First-principles data

V_Si near the interface of SiO2 on the polar faces of 4H-SiC, model 3, z = 3.2 Å on the 4H-SiC side of interface 1 (Si-face (0001) 4H-SiC against SiO2), bonded to 4 C atoms / HSE06 (remark: one site in one model; one charge is only metastable; this method missed its lab check) / transition level above valence band of 4H-SiC (-3/-4): 3.31 eV / transition level below conduction band of 4H-SiC (-3/-4): -0.17 eV / transition level above valence band of amorphous SiO2 (-3/-4): 5.78 eV / transition level below conduction band of amorphous SiO2 (-3/-4): 1.69 eV